Q: What does hybrid DFT (HSE06) give for the (110) face of RhPdNiAl (F-43m) (8.4 Å film)?
A: The density of states within about 0.2 eV of the Fermi level is 0.274 states/eV per atom, the spin polarisation near the Fermi level is -0.22 % and the largest spin moment on one atom is 1.346 μB.

Task: estimate the SOGGA result for the (110) face of Heusler TiPd2Al (Fm-3m) (19.7 Å film).
Answer: density of states within about 0.2 eV of the Fermi level 0.766 states/eV per atom

Task: estimate the r2SCAN-L result for the (101) surface of VAu3 (P4/nmm) (9.1 Å film).
Answer: density of states within about 0.2 eV of the Fermi level 0.586 states/eV per atom

Task: estimate the DFT (r2SCAN) result for the (001) surface of Nb6Mo5Mn (Immm) (6.7 Å film).
Answer: density of states within about 0.2 eV of the Fermi level 1.156 states/eV per atom

Q: What does DFT-PBEsol give for the (100) surface of FeCoHfSi2 (I-4m2) (3.8 Å film)?
A: The density of states within about 0.2 eV of the Fermi level is 0.828 states/eV per atom, the spin polarisation near the Fermi level is -21.94 % and the largest spin moment on one atom is 1.418 μB.

Task: estimate the r2SCAN+rVV10 result for MnP-type NiSi (Pnma).
Answer: density of states within about 0.2 eV of the Fermi level 0.265 states/eV per atom

Task: estimate the r2SCAN+SOC result for the (10-10) face of Hf6VAs2 (P-62m) (6.4 Å film).
Answer: density of states within about 0.2 eV of the Fermi level 1.312 states/eV per atom

Q: What does DFT (r2SCAN) give for the (001) face of HfRhAl (Pnma) (11.2 Å film)?
A: The density of states within about 0.2 eV of the Fermi level is 0.514 states/eV per atom.

Task: estimate the r2SCAN+SOC result for CaLa2Te3 (P-3m1).
Answer: density of states within about 0.2 eV of the Fermi level 0.454 states/eV per atom

Task: estimate the DFT (r2SCAN) result for TaRuGe (P-6m2).
Answer: density of states within about 0.2 eV of the Fermi level 0.462 states/eV per atom and mean Fermi velocity 6.278 10⁵ m/s

Task: estimate the DFT-PBEsol result for the (001) face of rock-salt ThC (Fm-3m) (13.2 Å film).
Answer: density of states within about 0.2 eV of the Fermi level 0.483 states/eV per atom

Task: estimate the DFT (r2SCAN) result for ScPd (Cmcm).
Answer: density of states within about 0.2 eV of the Fermi level 0.654 states/eV per atom and mean Fermi velocity 4.433 10⁵ m/s